Calculated properties

We ran vdW-DF-C09 on ScYC$_3$N$_6$ (space group Cm) and found that its formation energy is -0.99 eV/atom.

When Co$_2$BaSi (space group Pmmn) is calculated with optPBE-vdW, the formation energy is -0.24 eV/atom.

We ran r2SCAN+D3(BJ) on C11H24Cl6In2Te2 (space group P-1) and found that its formation energy is -0.38 eV/atom.

When TiNbMo14 (space group Cmmm) is calculated with MACE-MPA-0 (machine-learned potential), the formation energy is -0.06 eV/atom.

When MgCdO2 (space group P4/nmm) is calculated with LDA, the formation energy is -2.11 eV/atom.

When Al$_3$PtCo$_2$ (space group P4/mmm) is calculated with LDA, the formation energy is -0.78 eV/atom.

When C$_{16}$H$_{16}$N$_2$Te$_4$ (space group P-1) is calculated with r2SCAN+D3(BJ), the formation energy is 0.09 eV/atom.

When Co$_3$MoSi$_5$ (space group P3m1) is calculated with mBEEF, the formation energy is -0.33 eV/atom.

We ran PBEsol on rhombohedral Mg5SSeTe3 (space group R3m) and found that its formation energy is -0.98 eV/atom.

We ran MACE-MPA-0 (machine-learned potential) on CrAgNi2 (space group F222) and found that its formation energy is 0.30 eV/atom.

When TaNb5C3S6 (space group Cm) is calculated with HSE06+D3(BJ), the formation energy is -1.11 eV/atom.

When LaMg$_2$Nd (space group Fm-3m) is calculated with SOGGA (remark: not the ground state), the formation energy is 0.03 eV/atom.

We ran N12 on Ni$_3$Ag$_7$ (space group C2/m) and found that its formation energy is 0.17 eV/atom.

Experimentally, AgBiSe2 (P-3m1) has a formation enthalpy of -94.1 kJ/mol, or -0.244 eV/atom (298 K, EMF). We ran LDA on AgBiSe$_2$ (space group P-42$_1$m) (remark: doubtful: it includes the strain energy of another functional's geometry) and found that its formation energy is -0.18 eV/atom.

When NbYN$_2$ (space group P3m1) (P3m1-type order, 12% pairs of dissimilar atoms) is calculated with MACE-MPA-0 (machine-learned potential), the formation energy is -1.29 eV/atom.

We ran PBEsol on Pb2SnS3 (space group Immm) (started as Imm2) and found that its formation energy is -0.53 eV/atom.